4H-silicon carbide in P6₃mc, no. 186, substitutional Be on the C site, 4H polytype, charge +1, spin 3/2, on the quasi-cubic site of C, about C3v symmetry, nucleus: Be with 4 Si at 2.10 to 2.11 Å, part of the defect and with the most spin | HSE06 (remark: this charge is never the stable one) | smallest-magnitude principal ⁹Be hyperfine value: -6.42 MHz | intermediate-magnitude principal ⁹Be hyperfine value: -6.42 MHz | ⁹Be hyperfine tensor principal value of greatest absolute size: -6.69 MHz
zinc blende gallium arsenide in F4̄3m, no. 216, substitutional Be on the Ga site complexed with antisite As on the Ga sublattice, charge 0, spin 1/2, about Cs symmetry, nucleus: Be with 4 As at 2.27 to 2.29 Å, part of the defect, 6.31 Å from the atom with the most spin | HSE06 | smallest-magnitude principal ⁹Be hyperfine value: 0.23 MHz | intermediate-magnitude principal ⁹Be hyperfine value: -0.29 MHz | ⁹Be hyperfine tensor principal value of greatest absolute size: 0.31 MHz